Computed values

Within r²SCAN, trigonal C2HfIn2V3 (No. 156) is found to have a d ln μ/d ln V of the magnetic moment μ of 7.24 and a bulk modulus B of 135 GPa.
trigonal Al2Hf3Nb (No. 164) was studied in r²SCAN, where its d ln μ/d ln V of the magnetic moment μ equals 3.45 and its bulk modulus B equals 126 GPa.
Y5ZnIn4 (P4/mmm) was studied in r²SCAN, where its d ln μ/d ln V of the magnetic moment μ equals -0.08 and its bulk modulus B equals 62.4 GPa.
Within r²SCAN, La9In2Al (P4/mmm) is found to have a d ln μ/d ln V of the magnetic moment μ of 12.8 and a bulk modulus B of 37.1 GPa.